Crystal, System, Functional, Remark, Maximum total EI cross section [Å²]
gaseous CHF3, name: trifluoromethane, binary-encounter-Bethe (BEB) theory on Hartree-Fock orbitals with an ωB97M-V threshold, its ionization threshold is unsure, 4.66